First-principles data

| Compound | Space group | Case | Method | Remark | Surface energy σ [J m-2] |
|---|---|---|---|---|---|
| Ni8Cr2O11 | P-1 | (100) surface | r2SCAN+U | - | 1.8 |
| RbLa4InTe4 (001) surface | C2/m | - | r2SCAN+rVV10 | - | 0.5 |
| InAl4Sb5 | Imm2 | (010) surface | r2SCAN+rVV10 | - | 0.7 |
| LiSrAs | P-6m2 | (20-21) surface | r2SCAN+rVV10 | may be polar | 0.8 |
| AgTiTaO5 (101) surface | P-1 | - | DFT-r2SCAN | - | 0.7 |
| Ga17O21N3 (310) surface | Cm | - | r2SCAN+rVV10 | - | 1.6 |
| bismuth diselenide (10-11) surface | P-3m1 | - | r2SCAN+rVV10 | - | 0.3 |
| Ta2O5 | I4/m | (103) surface | DFT-r2SCAN | - | 1.0 |
| Zr2Mo3C5 | P-6m2 | (10-10) surface | DFT-r2SCAN | - | 2.8 |
| Sc13Ru7IrPt6Si | P1 | (1-10) surface | DFT-r2SCAN | - | 2.0 |
| actinium iodide (101) surface | P21/m | - | r2SCAN+rVV10 | - | 0.2 |
| tetraindium triselenide (010) surface | Pnnm | - | r2SCAN+rVV10 | - | 0.4 |
| Ti3Ge (130) surface | Cmcm | - | DFT-r2SCAN | - | 1.8 |
| BeAl2SnN4 (100) surface | Cm | - | DFT-r2SCAN | may be polar | 2.7 |
| lead metaborate (11-20) surface | R3c | - | DFT-r2SCAN | - | 0.5 |
| Bi5Nb3O16 (001) surface | P2 | another cut | DFT-r2SCAN | - | 1.4 |
| Sn7Te8 (201) surface | P4/mmm | - | r2SCAN+rVV10 | perhaps lowered by a distortion | 0.3 |
| Mg2Sn5Te8 (01-15) surface | P-3m1 | - | DFT-r2SCAN | - | 0.2 |
| PtTl (0001) surface | P6/mmm | - | r2SCAN+rVV10 | - | 0.8 |
| Zr7Co4As8 (311) surface | F-43m | no spin | DFT-r2SCAN | may be polar | 1.6 |
| Ti4AlSnB3N (0001) surface | P-6m2 | - | DFT-r2SCAN | - | 0.3 |
| Co5Pt4Ga3 (221) surface | C2/m | - | DFT-r2SCAN | - | 1.5 |
| Sr3Ga3Ge2SbO14 | P321 | (21-31) surface | DFT-r2SCAN | may be polar | 1.3 |
| W2Be3Si (0001) surface | R-3m | - | DFT-r2SCAN | - | 2.3 |
| KScO2 (10-11) surface | R-3m | - | DFT-r2SCAN | - | 0.9 |
| TiTc2Al (110) surface | Fm-3m | - | DFT-r2SCAN | - | 2.2 |
| Cr3Ta9S16 | P-3m1 | (10-12) surface | DFT-r2SCAN | - | 1.1 |
| BeGeSi29N40 (100) surface | Pm | - | DFT-r2SCAN | - | 2.6 |
| SbTe3 (021) surface | Cmcm | - | r2SCAN+D4 | perhaps lowered by a distortion | 0.1 |
| Zr2TiVN4 (01-15) surface | R-3m | - | DFT-r2SCAN | - | 1.9 |
| Mn7Ni5Al4 (111) surface | P-43m | - | DFT-r2SCAN | - | 1.9 |
| FeCo2Si3 (001) surface | P212121 | - | DFT-r2SCAN | - | 2.0 |